DFT results

strontium palladium phosphide (SrPdP) [P2_13], (001) facet, 12.7 Å film / HSE06 / theoretical band-gap energy 0.00 eV
Zn2Cd4S5Se [P3m1], Va_Cd^{0} center (site 4 of 4), 36-atom cell, from the pure elements / BEEF-vdW / formation energy E_f 3.67 eV
Zr3PtPd2Al3 [P31m], Au substituting for Pd, 1 in 6 / PBEsol / ΔE_sub 0.13 eV
GeO2 (germanium(IV) oxide) [Pnma], In_Ge center, 1 in 8 / PBEsol / net spin magnetization integrated over the cell 0.999 Bohr magnetons / maximum site-projected spin moment 0.171 Bohr magnetons
K2Sn3Te5 [C2/m], (100) surface, 6.8 Å film / HSE06 / E_surf 0.12 J/m²
hexagonal lanthanum tribromide [P6_3/m], Se_Br center, 1 in 18 / r2SCAN / net spin magnetization integrated over the cell 1 Bohr magnetons / maximum site-projected spin moment 0.623 Bohr magnetons
Sr2NiRu3Ge4 [C222] / SOGGA / formation energy from the elements -0.50 eV atom⁻¹
lead strontium hafnium sulfide (PbSrHfS4) [Cmmm] / r²SCAN+SOC (remark: doubtful: it includes the strain energy of another functional's geometry) / formation energy from the elements -1.53 eV atom⁻¹